pristine α-Al₂O₃(0001), surface Al atom (bonded to 5 O; 0.6 Å below the adsorbate-free surface's top heavy atom) beside reacted ZnEt2 (split into C2H5Zn (on O) and C2H5 (on Al)), coverage 0.73 × 10¹⁴ cm⁻²
functional: r2SCAN on r2SCAN+rVV10 geometries
remark: other products may be lower
Bader atomic charge q(Al) in the electronic ground state: 2.48 e
Bader charge of Al with the core hole (hole charge included): 2.90 e

clean NiSi(010) (Pnma setting, b the shortest axis), Al atom (in C4H10AlO; bonded to O and C, and to Ni and Si of the surface) of reacted AlMe2(OiPr) (split into C4H10AlO (on Ni and Si) and CH3 (on Si)), coverage 0.44 × 10¹⁴ cm⁻²
functional: r2SCAN on r2SCAN+rVV10 geometries
remark: the thin slab distorts; the surface is metastable, as it has a lower form; other products may be lower
Bader atomic charge q(Al) in the electronic ground state: 2.08 e
Bader charge of Al with the core hole (hole charge included): 1.20 e
change in adsorbate Bader electron population from the ground state to the core-hole state (overestimates electron transfer): 1.71

MoN (molybdenum nitride) (Pnma), vacancy-mediated migration of Al, replacing molybdenum, paired with a molybdenum vacancy, with b < c < a
functional: r2SCAN meta-GGA
remark: a structure wasn't relaxed in its final electronic state
Bader charge on Al at the saddle point: 2.52 e
Al magnetic moment at the saddle point: 0.01 Bohr magnetons
saddle-point relaxation volume: -3.4 Å^3
d_min(Al-N) at the TS: 1.97 Å

wurtzite AlN (P6₃mc), defect pair of H in an interstitial position and Ga on the Al site, charge +1, atom: Al with 4 N at 1.83 to 2.09 Å and 3 Al at 2.58 to 2.59 Å, 2.0 Å from the defect
functional: r2SCAN meta-GGA
ground-state q_Bader(Al): 2.40 e
Δq_Bader(Al) relative to the pristine bulk: -0.01 e

NbC (Fm-3m), Al on C's site
functional: r2SCAN meta-GGA
partial charge on aluminum from Bader analysis: 0.43 e
magnetic moment on the Al atom: 0.0 Bohr magnetons
V_rel: 11.4 Å^3
closest Al-Nb contact: 2.45 Å
closest Al-C contact: 3.18 Å

W₂C (tungsten carbide) (P3̄1m), interstitial Al (Alᵢ) diffusion
functional: r2SCAN meta-GGA
Q_Bader(Al), lowest-energy state: 1.80 e
local magnetic moment on Al in the most stable configuration: 0.0 Bohr magnetons
defect-induced volume change upon relaxation, lowest-energy state: 12.5 Å^3
shortest Al–C interatomic distance in the most stable configuration: 2.16 Å
shortest Al–W interatomic distance in the most stable configuration: 2.45 Å

additional aluminum atom in the amorphous W₃₆Si₁₄N₅₀ matrix, optimized from starting points in the largest free-volume pockets, avg. over sites
functional: r2SCAN meta-GGA
remark: a learned potential made the glass
Al Bader charge in the transition state for the lowest-barrier migration hop: 2.41 e
Bader volume of Al at the saddle point of the lowest-barrier hop: 4.8 Å^3
on-site magnetic moment of aluminum at the saddle point of the lowest-activation-energy hop: 0.0 Bohr magnetons
nearest-neighbour distance of Al at the saddle point of the lowest-barrier hop: 1.84 Å

additional aluminum atom in the amorphous TiN matrix, optimized from starting points in the largest free-volume pockets, avg. over sites
functional: r2SCAN meta-GGA
remark: a learned potential made the glass
Al Bader charge in the transition state for the lowest-barrier migration hop: 2.03 e
Bader volume of Al at the saddle point of the lowest-barrier hop: 5.9 Å^3
on-site magnetic moment of aluminum at the saddle point of the lowest-activation-energy hop: 0.0 Bohr magnetons
nearest-neighbour distance of Al at the saddle point of the lowest-barrier hop: 1.86 Å

Ti₃AlC(001)/m-HfO₂(001)/Ti₃AlC(001) MIM structure, Al atom (bonded to 7 Ti at 2.80 to 3.05 Å and 1 Hf at 3.36 Å; in the electrode's outer plane) in a stack
functional: r2SCAN meta-GGA
remark: one small model of the interface; the stack's own moments are left out
net atomic charge of Al from Bader analysis of the ground state: -1.03 e

uncovered (111) face of CoSi₂ with a terminal silicon–cobalt–silicon trilayer, Al atom (bonded to 3 C, and to Si and Co of the surface) of intact adsorbed AlEt3, coverage 0.91 × 10¹⁴ cm⁻²
functional: r2SCAN on r2SCAN+rVV10 geometries
remark: at best metastable, as a reacted form is lower
Bader atomic charge q(Al) in the electronic ground state: 2.17 e
Bader charge of Al with the core hole (hole charge included): 1.63 e
change in adsorbate Bader electron population from the ground state to the core-hole state (overestimates electron transfer): 1.11

rhombohedral AlLaO₃ (R3̄c), O monovacancy, charge 0, atom: Al with 5 O at 1.88 to 1.90 Å, 1.9 Å from the defect
functional: r2SCAN meta-GGA
remark: the vacancy's electrons may be shared out unevenly
ground-state q_Bader(Al): 2.04 e
Δq_Bader(Al) relative to the pristine bulk: -0.48 e

additional aluminum atom in the amorphous TiSi₂O₆ matrix, q = +3 e, averaged over the simulation cells
functional: r2SCAN meta-GGA
remark: a learned potential made the glass
Al Bader charge, initial configuration of migration: 2.61 e
net magnetic moment (spin) before the hop: 0 Bohr magnetons
shortest interatomic distance to Al in the initial state of migration: 1.74 Å
glass strain energy at the initial minimum of the migration path: 6.83 eV